First-principles data

Task: estimate the r2SCAN result for the neutral Vac_{Si} defect in trigonal TiVSiC in P-3m1 (Si-rich).
Answer: E_form 2.05 eV

Q: What does the study of a defect (r²SCAN, against HSE06's band edges) give for interstitial Zn in Sr4Sn4O11 in P1?
A: The E_f(defect) at EF = (EV + EC)/2 for the most favorable chemical potentials is 3.23 eV and the interstitial formation energy at mid-gap (elemental reference) is 3.12 eV.

Task: estimate the r2SCAN result for the (10-10) facet of hexagonal Hf2PbB in P6_3/mmc.
Answer: work function 4.01 eV

Q: What does r²SCAN+rVV10 give for the (110) surface of Au3Ga(NO2)4(NO3)16 in P-1?
A: The surface formation energy is 0.23 J/m^2.

Task: estimate the HSEsol result for tetragonal SrO2 in I4/mmm.
Answer: computed direct gap Eg^dir 4.34 eV, D_calc 4.94 g/cm3 and ΔE vs. competing phases 16 meV atom⁻¹
In the lab, SrO2 (I4/mmm) shows a density of 4.78 g/cm³.

Q: What does r2SCAN give for tetragonal Tb2PdAl4Ge2 in I4/mmm?
A: The D_calc is 6.50 g/cm3, the ΔE vs. competing phases is 1 meV atom⁻¹ and the N(EF) is 0.31 per eV per atom.

Q: What does HSE06+D3 give for monoclinic HgZn2Te3 in Cc?
A: The magnetic moment per atom is 0.00 μB/atom.

Q: What does r2SCAN give for Y3MgAl2 in P-3m1?
A: The shear modulus is 39 GPa and the Young's modulus is 95 GPa.

Task: estimate the r2SCAN result for the (20-21) facet of trigonal Hf2NbMn8Al in P3m1.
Answer: surface formation energy 2.10 J/m^2

Task: estimate the r²SCAN+rVV10 result for the (110) surface of NdGaSb2 in I-42d.
Answer: surface formation energy 0.89 J/m^2

Q: What does r2SCAN give for the (001) facet of orthorhombic Y2Si in Cmcm?
A: The surface formation energy is 1.18 J/m^2.

Task: estimate the r2SCAN result for Au7Sn2 in R-3m.
Answer: V/N 21.3 Å^3/atom

Q: What does r²SCAN+rVV10 give for the (110) surface of TiGe in Pnma?
A: The work function is 4.10 eV.

Task: estimate the HSE06 result for monoclinic SbB3O6 in C2.
Answer: computed direct gap Eg^dir 5.83 eV and computed Eg (with SOC) 5.28 eV

Task: estimate the r²SCAN+rVV10 result for the (001) surface of HgAu2SnTe3S in Cm.
Answer: surface formation energy 0.17 J/m^2

Task: estimate the r2SCAN result for cubic CoGe in Pm-3m.
Answer: D_calc 8.98 g/cm3, ΔE vs. competing phases 217 meV atom⁻¹, cohesive energy 4.19 eV/atom and N(EF) 0.25 per eV per atom
Experiment gives CoGe (Ni3Sn4 type, C2/m) a density of 8.24 g/cm³ (pycnometric).